Calculated properties

MoSe₂, vanadium substitutional on Mo in a sheet, 25% V-doped
functional: HSE
electron affinity: 5.4 eV

TaNbTiVSe8 (P-1)
functional: GGA-PBE
remark: doubtful: it includes the strain energy of another functional's geometry
energy of mixing from Nb2TiVSe8 and Ta2TiVSe8 in the C2/m structure: -0.286 meV/atom

Cr₂Ti₂ZrN₅ (R3m), point defect C_N (next to 3 Ti and 3 Zr), 6.67% C-doped
functional: GGA-PBEsol
density of states within about 0.4 eV of the Fermi level: 0.453 states/eV per atom
spin polarisation near the Fermi level: 20.89 %
net spin moment of the cell: 14.23 μB
largest spin moment on one atom: 2.015 μB

Al₄Co₃ (Cm)
functional: EAM (force field)
remark: without LO-TO splitting
highest zone-center phonon: 316 cm-1